Computed values

r²SCAN+rVV10 run on silver sulphide (No. 63) finished: magnetization M = 0.00 μB/atom
DFT (r2SCAN) run on manganese aluminum (No. 141) finished: magnetization M = 1.50 μB/atom
DFT (r2SCAN) run on Ca4Fe5VO14 (No. 28) finished: magnetization M = 0.00 μB/atom
r²SCAN+rVV10 run on IrWO5 (P-1) (remark: the magnetic order is undecided) finished: magnetization M = 0.00 μB/atom